DFT results

When MnO (Fm-3m) is measured, the ordered moment is 4.79 μB (for Mn). When rock-salt MnO is calculated with r2SCAN+U, the max. atomic moment is 4.25 Bohr magnetons, the magnetization is 0.00 T and the energy of the lowest non-ferromagnetic order relative to the ferromagnetic state is -71 meV per magnetic atom.
We ran r2SCAN on Ni$_{2}$GeSi$_{3}$ (R3m) and found that its modulus of rigidity (G) is 53 GPa and its E-modulus is 143 GPa.
When CsKNaPO4 (P213) is calculated with r2SCAN, the calculated energy band gap is 4.75 eV.
We ran G0W0@r2SCAN, before the exciton on Na$_{2}$MoO$_{4}$ (Fd$\bar{3}$m) and found that its calculated fundamental gap from G0W0 without electron–hole interaction is 7.48 eV.
We ran r2SCAN on Ni$_{3}$VW$_{2}$O$_{12}$ (P2/c) and found that its calculated density is 7.18 g/cm³, its E$_{hull}$ (compound itself excluded from the hull) is 37 meV atom⁻¹, its atomisation energy per atom is 5.74 eV/atom and its DOS at E$_{F}$ is 0.25 per eV per atom.
We ran HSE06 on HfGe11S24 (P2) and found that its calculated energy band gap is 2.98 eV.
We ran r2SCAN on FeCo$_{4}$Ga$_{5}$ (P4/mmm) and found that its cell volume per atom is 11.9 A^3/atom.
When NaHf$_{20}$Al$_{5}$Te$_{10}$ (P4/m) is calculated with r2SCAN+rVV10, the area-averaged γ of the equilibrium crystal shape (ECS) is 0.47 J m⁻², the proportion of the equilibrium particle surface occupied by the dominant facet type is 74 %, the flatness of the minimum-surface-energy crystal shape is 5.5, the elongation of the Wulff shape is 1, the Wadell sphericity of the Wulff polyhedron is 0.59 and the E$_{form}$ (5 nm NP) is -0.432 eV/atom.
We ran PBEsol on TaPt$_{5}$Zn (P4/mmm) and found that its cell volume per atom is 15.7 A^3/atom.
When ZnAl$_{6}$As$_{4}$Se$_{4}$ (F$\bar{4}$3m) is calculated with r2SCAN+rVV10, the cell volume per atom is 23.4 A^3/atom.
We ran PBEsol on ThPt$_{3}$ (P6$_{3}$/mmc) and found that its calculated energy band gap is 0.00 eV.
When YPd (Pnma) is calculated with r2SCAN, the bulk modulus B$_{0}$ is 90 GPa.